First-principles data

Formula; Space group; System; Theory; Remark; Result
In4BSb5; #44; +1% biaxial strain parallel to (001); HSE06; -; "energy relative to the unstrained cell 1.477 meV/atom; mean in-plane stress, positive in tension 0.753 GPa"
dhcp Pd; -; -; r²SCAN; without LO-TO splitting; highest zone-center phonon 220 cm-1
ZnSiAs2; #160; -; HSE12; -; volume 21.9 Å³/atom
Au3PS4; #215; -; HSE06; -; formation energy 0.04 eV/atom
Al2AsSb; P-4m2; -2.4% biaxial strain in the (001) plane; r²SCAN; -; calculated smallest direct gap 1.062 eV
GaFe2; #140; -; SOGGA; -; formation energy 0.08 eV/atom
In4P3Sb; Amm2; +1.5% biaxial strain in the (100) plane; PET-MAD-S 1.6 (machine-learned potential); -; "energy relative to the unstrained cell 4.165 meV/atom; mean in-plane stress, positive in tension 1.576 GPa"
RuNb4; #166; -; PET-OMat-S (machine-learned potential); -; bulk modulus 195 GPa
Y2GaInN4; #160; ε_[11-20] = +3.6%, uniaxial; GGA-PBEsol; doubtful; static dielectric constant 14.6
Cu3WNbTa; #6; -; GGA-PBEsol; -; "density of states within about 0.2 eV of the Fermi level 0.733 states/eV per atom; shear modulus (Hill average) 64.36 GPa; Young's modulus (Hill average) 175.1 GPa; Drude plasma energy (mean over directions) 5.366 eV; resistivity times mean free path, ρλ (mean over directions) 8.488 10⁻¹⁶ Ω m²; Poisson's ratio (Hill average) 0.360"
AlSiS3; #12; -; HSE06+D3(BJ); -; formation energy -0.91 eV/atom
Zn5Si; #189; -; PET-OMat-S (machine-learned potential); without LO-TO splitting; highest zone-center phonon 216 cm-1